Computed values

clean Ag(111), ordered monolayer of the alcohol C4H10O (R-OH → RO* + ½ H2, R = butyl), 4.63 molecules/nm², 1 per cell by optB88-vdW on rev-vdW-DF2 geometries (remark: not checked against measurements; noisy by about 0.05 eV) => work function of the bare surface 4.77 eV
clean Ti(0001), ordered monolayer of the amine C4H11N (R-NH2 → RNH2*, R = butyl), 4.49 molecules/nm², 1 per cell by rev-vdW-DF2 (remark: not checked against measurements; r2SCAN+rVV10's magnetism here may be an artefact) => work function of the bare surface 4.59 eV
clean Cu(100), ordered monolayer of the carboxylic acid C7H5F9O2 (R-COOH → RCOO* + ½ H2, R = 1H,1H,2H,2H-perfluorohexyl), 2.25 molecules/nm², 1 per cell by optB88-vdW on rev-vdW-DF2 geometries (remark: not checked against measurements; noisy by about 0.05 eV) => work function of the bare surface 4.83 eV
clean Ir(111), ordered monolayer of the alkyne C8H6 (R-C≡CH → RCC* + ½ H2, R = phenyl), 3.93 molecules/nm², 2 per cell by optB88-vdW on rev-vdW-DF2 geometries (remark: not checked against measurements; noisy by about 0.05 eV) => work function of the bare surface 5.77 eV
clean β-Mo2N(001) slab, ordered monolayer of the phosphonic acid C18H39O3P (R-PO(OH)2 → RPO3H* + ½ H2, R = octadecyl), 3.69 molecules/nm², 2 per cell by rev-vdW-DF2 (remark: not checked against measurements; r2SCAN+rVV10's magnetism here may be an artefact) => work function of the bare surface 4.13 eV
clean Al(111), ordered monolayer of the alkyne C20H38 (R-C≡CH → RCC* + ½ H2, R = octadecyl), 4.84 molecules/nm², 1 per cell by optB88-vdW on rev-vdW-DF2 geometries (remark: not checked against measurements; noisy by about 0.05 eV) => work function of the bare surface 4.26 eV
bare Rh(111), ordered monolayer of the carboxylic acid C12H22O2 (R-COOH → RCOO* + ½ H2, R = undec-10-enyl), 4.6 molecules per nm², 2 per cell by optB88-vdW on rev-vdW-DF2 geometries (remark: not checked against measurements; noisy by about 0.05 eV) => work function of the bare surface 5.47 eV
bare Au(111), ordered monolayer of the alkyne C6H10 (R-C≡CH → RCC* + ½ H2, R = butyl), 4.58 molecules per nm², 1 per cell by optB88-vdW on rev-vdW-DF2 geometries (remark: not checked against measurements; noisy by about 0.05 eV; without the herringbone reconstruction) => work function of the bare surface 5.46 eV
uncoated RuO2(110) substrate, ordered monolayer of the alcohol C8H18O (R-OH → RO* + H*, R = octyl, H* on a surface anion), 3.4 molecules/nm², 2 per cell by r²SCAN+rVV10 on rev-vdW-DF2 geometries (remark: not checked against measurements; r2SCAN+rVV10's magnetism here may be an artefact) => work function of the bare surface 5.61 eV